DFT results

Formula	Space group	Functional	Result
Li2USe3	C2/m	r2SCAN meta-GGA	electrons per atom (filled shells, U 6d) 2.4; electrons per atom (filled shells, U 5f) 2.9; band centre from the Fermi level (filled shells, U 5f) -1.05 eV; electrons per atom (filled shells, Se 4p) 4.7; band centre from the Fermi level (filled shells, Se 4p) -2.83 eV
YbBi2O4Br	P4/mmm	r2SCAN meta-GGA	electrons per atom (filled shells, Yb 5d) 1.1; band centre from the valence band top (filled shells, Yb 5d) -3.36 eV; electrons per atom (filled shells, Yb 4f) 13.1; band centre from the valence band top (filled shells, Yb 4f) -1.35 eV; electrons per atom (filled shells, Bi 6s) 1.7; band centre from the valence band top (filled shells, Bi 6s) -8.32 eV
triclinic (NH4)2Mo4O13	-	r2SCAN+rVV10	electrons per atom (filled shells, O 2p) 4.7; band centre from the valence band top (filled shells, O 2p) -1.99 eV
ZrTiCuGa	F-43m	r2SCAN meta-GGA	electrons per atom (filled shells, Ga 4s) 1.2; band centre from the Fermi level (filled shells, Ga 4s) -7.00 eV; electrons per atom (filled shells, Ga 4p) 2.7; band centre from the Fermi level (filled shells, Ga 4p) -2.68 eV
CaNiZn	C2/m	r2SCAN meta-GGA	electrons per atom (filled shells, Ni 3d) 9.1; band centre from the Fermi level (filled shells, Ni 3d) -1.66 eV; electrons per atom (filled shells, Zn 3d) 10; band centre from the Fermi level (filled shells, Zn 3d) -7.28 eV
Y2Ag3ScTe6	C2/m	r2SCAN+rVV10	electrons per atom (filled shells, Ag 4d) 9.9; band centre from the valence band top (filled shells, Ag 4d) -4.13 eV; electrons per atom (filled shells, Y 4d) 1.9; electrons per atom (filled shells, Sc 3d) 1.6; band centre from the valence band top (filled shells, Sc 3d) -2.36 eV; electrons per atom (filled shells, Te 5s) 1.8
Rb3PtH5	P4/mbm	r2SCAN meta-GGA	electrons per atom (filled shells, Rb 4p) 6.0; band centre from the valence band top (filled shells, Rb 4p) -10.65 eV; electrons per atom (filled shells, Pt 5d) 9.1; band centre from the valence band top (filled shells, Pt 5d) -1.54 eV; electrons per atom (filled shells, H 1s) 1.4; band centre from the valence band top (filled shells, H 1s) -2.22 eV
Ho5CoSb2	Pnma	r2SCAN+rVV10	electrons per atom (filled shells, Ho 5d) 2.2; band centre from the Fermi level (filled shells, Ho 5d) -1.96 eV; electrons per atom (filled shells, Co 3d) 7.9; band centre from the Fermi level (filled shells, Co 3d) -1.69 eV; electrons per atom (filled shells, Sb 5s) 1.5; band centre from the Fermi level (filled shells, Sb 5s) -9.94 eV
AgCdRhF6	P42nm	r2SCAN meta-GGA	electrons per atom (filled shells, Ag 4d) 9.9; band centre from the valence band top (filled shells, Ag 4d) -1.00 eV; electrons per atom (filled shells, Cd 4d) 9.9; band centre from the valence band top (filled shells, Cd 4d) -7.49 eV; electrons per atom (filled shells, Rh 4d) 7.1; band centre from the valence band top (filled shells, Rh 4d) -1.99 eV
SrLa2Au	P4mm	r2SCAN meta-GGA	electrons per atom (filled shells, La 5d) 2.3; band centre from the Fermi level (filled shells, La 5d) -1.08 eV; electrons per atom (filled shells, La 4f) 0.1; band centre from the Fermi level (filled shells, La 4f) -1.09 eV; electrons per atom (filled shells, Au 5d) 9.7; band centre from the Fermi level (filled shells, Au 5d) -4.75 eV
Cu2AsF6	C2/c	r2SCAN+U+rVV10	electrons per atom (filled shells, Cu 3d) 9.5; band centre from the Fermi level (filled shells, Cu 3d) -2.98 eV; electrons per atom (filled shells, As 4s) 1.5; band centre from the Fermi level (filled shells, As 4s) -9.16 eV; electrons per atom (filled shells, As 4p) 1.4; band centre from the Fermi level (filled shells, As 4p) -7.04 eV
MgCuAgZn	F-43m	r2SCAN meta-GGA	electrons per atom (filled shells, Cu 3d) 9.9; band centre from the Fermi level (filled shells, Cu 3d) -3.10 eV; electrons per atom (filled shells, Ag 4d) 9.9; band centre from the Fermi level (filled shells, Ag 4d) -5.60 eV; electrons per atom (filled shells, Zn 3d) 10; band centre from the Fermi level (filled shells, Zn 3d) -7.58 eV